Calculated properties

We ran SevenNet-l3i5 (machine-learned potential) on barium hexafluorostannate (R-3m) (remark: without LO-TO splitting) and found that its highest-frequency Γ mode without LO–TO splitting is 540 cm^-1.

We ran GGA-PBEsol on CdZnMg2S4 (I-4) and found that its Debye temperature derived from elastic moduli is 298.2 K.

We ran r2SCAN+D3(BJ) on SbSeCl (R3m) and found that its mean atomic volume is 28 A^3/atom.

When AlGa2InAs4 (P3m1) is calculated with HSE, the frequency of the lowest Γ-point optical mode (negative values denote imaginary frequencies) is 43.91 cm^-1.

We ran GGA-PBEsol on NbW2TiC4 (Pmm2) and found that its frequency of the lowest Γ-point optical mode (negative values denote imaginary frequencies) is 74.14 cm^-1.

When WTaCN (P-6m2) is calculated with GGA-PBEsol, the mean atomic volume is 11 A^3/atom.

We ran HSE on VTaGe (Imma) (remark: without LO-TO splitting) and found that its highest-frequency Γ mode without LO–TO splitting is 439 cm^-1.

We ran HSEsol on GaMoTa2 (P4/mmm) and found that its electronic density of states near the Fermi level (within about 0.2 eV) is 0.441 states/eV per atom.

We ran LDA on ScRbTe2 (P-3m1) (remark: doubtful: it includes the strain energy of another functional's geometry) and found that its enthalpy of formation is -1.2 eV atom⁻¹.

When tetragonal yttrium disilicide (+1% equibiaxial strain in (001)) is calculated with SCAN, the electronic density of states near the Fermi level (within about 0.2 eV) is 0.435 states/eV per atom.

We ran HSE on TaVIr6Al4 (I4/mmm) (+2.4% uniaxial strain along [001]) and found that its electronic density of states near the Fermi level (within about 0.4 eV) is 0.253 states/eV per atom, its E_strain is 7.658 meV atom⁻¹ and its uniaxial tensile stress (negative in compression) is 7.619 GPa.

When PtAuWV (Pmmm) (with the lattice vectors of VWRhPt) is calculated with HSE12s, the frequency of the lowest Γ-point optical mode (negative values denote imaginary frequencies) is 80.66 cm^-1.